First-principles data

Crystal	System	Functional	Remark	Result
(101) facet of SiO$_2$ in the α-cristobalite phase capped with 4.9 NH$_2$ per nm²	Sn atom (in C6H18N3Sn; bonded to 3 N, and to N of the surface) of the adsorbed product of the step N-H* + Sn(NMe2)4 → N-Sn(NMe2)3* + HNMe2, θ = 0.61 nm⁻²	r2SCAN ΔSCF on r2SCAN+rVV10 geometries	its lab check passed, but had no case like this; one of several forms of this termination; the surface is metastable, as it has a lower form; its calibration, in a metal, may not carry over; the product may have lower forms	Sn 3d5/2 core-level binding energy (CLBE, from the surface's pre-adsorption vacuum level, aligned to one measured peak) 490.74 eV
amorphous Al$_2$O$_3$ on an amorphous InGa$_3$Zn$_2$O$_8$ substrate	added Sn atom (bonded to 5 O at 1.95 to 2.18 Å; 0.1 Å into the amorphous Al2O3 from the interface) at Sn on Ga's site with added H (charge +2; 0.6 Å into the amorphous InGa3Zn2O8 from the interface) in a stack	r2SCAN ΔSCF on HSE06 geometries	atoms' shifts narrowly missed their lab check; one small model of the interface; includes a wider rearrangement of the stack; an unsure alignment	core-level Sn 3d5/2 binding energy (on a scale that puts the mean O 1s line of the amorphous Al2O3 at 531 eV, calibrated to one measured line of each element) 487.33 eV